First-principles data

Task: estimate the rVV10 result for Cu3AuF8 in C2/m, #12 (remark: not the ground state).
Answer: highest Gamma-point phonon wavenumber of the calculated cell 498.6 cm-1, max. atomic spin moment ms 0.703 Bohr magnetons and enthalpy of mixing ΔH_mix from the Cmce end members AuF2 and CuF2 2.984 meV/atom

Q: What does GGA-PBEsol give for Sn3Ge2SiN8 in R3m (at 6 GPa) (remark: without LO-TO splitting)?
A: The highest-frequency Γ mode without LO–TO splitting is 814 cm-1.